DFT results

Crystal, Space group, Case, Method, Remark, Result
alpha-Al2O3, R-3c, "oxygen-site nitrogen, net spin moment: 1 μB for charge +2, 0 μB for charge +1", DFT-HSE06, the spin is unsure; such values missed their lab check, PL band width W(0 K) for electron capture by the +2 state 0.86 eV
4H-SiC, P6_3mc, "pair made of carbon-site fluorine and carbon on the silicon site, on h-site Si and k-site C, then h-site C and h-site Si after taking an electron, spin moment 1 μB for charge -2 and 0 μB for charge -3, metastable state at charge -3", DFT-HSE06, one charge is never the lowest (negative U); such values missed their lab check, "spectral width of the emission at T = 0 K (h⁺ capture, initial q = -3) 0.34 eV"
ZrHfO4, Pc, "pair made of a hydrogen interstitial defect and oxygen-site carbon, O site, 2 Hf + 1 Zr neighbours at a mean 2.11 Å, net moment 1 μB at charge 0 and 0 μB at charge -1, metastable form at charge -1", DD-r2SCAN, one charge is never the lowest (negative U); such values missed their lab check, PL band width W(0 K) for electron capture by the 0 state 0.52 eV